Calculated properties

We ran transition-state theory on r2SCAN+rVV10 on Mo(CO)6 adsorbed on a full inhibitor layer of HCOOH (bound by HCOOH → CHO2* + ½ H2; 7.2 per nm²), less one molecule per cell, on bare Mo(110) (1.54 nm² cell, gas at 10 Pa) (remark: not checked against measurements; with estimated vibrations) and found that its log10 of the equilibrium fractional coverage by the intact molecule, ignoring reactions (250 °C) is -6.5.

We ran transition-state theory on rev-vdW-DF2//r2SCAN+rVV10 on MoO2Cl2 adsorbed on Si0.5Ge0.5(100), with OH on each dimer's Si and H on its Ge, on alternate sides of the row (1.22 nm² cell, gas at 10 Pa) (remark: not checked against measurements; a lower, reacted state exists; one random arrangement of the alloy) and found that its log10 of the equilibrium fractional coverage by the intact molecule, ignoring reactions (250 °C) is -7.2.